Q: What does the Wannier-Mott model (on r2SCAN's masses and permittivity) give for ZnCd$_{2}$S$_{3}$ [Cmc2$_{1}$, #36] (remark: by the Wannier-Mott model)?
A: The calculated excitonic binding energy entering the optical bandgap is 0.06 eV.

Q: What does r²SCAN give for Rh$_{3}$LaP [I4mm, #107]?
A: The calculated VBM–CBM gap is 0.00 eV.